Simulation summary

1. tetragonal HfN2Zn (space group I-42d, No. 122): r2SCAN electron band mass 0.61 m0
2. Zn2SbBr (space group I-42d): r2SCAN electron band mass 0.13 m0
3. monoclinic Hg2MgS3 (space group Cc, No. 9): SOGGA electron band mass 0.09 m0
4. tetragonal Br2FrK2ORb (space group I4mm, No. 107): r2SCAN electron band mass 0.37 m0
5. tetragonal AsLa2O8V (space group I-4m2, No. 119): PBEsol+U electron band mass 2.20 m0
6. orthorhombic Bi2Ca4O2Sr (space group Pmm2, No. 25): PBEsol electron band mass 0.15 m0
7. monoclinic ordered WSe1.25S0.25Te0.5 (space group Cm, No. 8): r2SCAN+rVV10 electron band mass 0.45 m0
8. rhombohedral B2NbO6Rb (space group R-3, No. 148): AM05 (remark: doubtful) electron band mass 0.99 m0
9. tetragonal NaO4OsRb (space group I-4, No. 82): r2SCAN electron band mass 3.17 m0
10. monoclinic ordered Ta0.5Nb0.5OI3 (space group Cm, No. 8): rVV10 (remark: doubtful) electron band mass 4.12 m0
11. rhombohedral O6PbSc2Ti (space group R3, No. 146): LDA+U electron band mass 3.33 m0
12. rhombohedral CsLuSSe (space group R3m, No. 160): PBEsol electron band mass 0.45 m0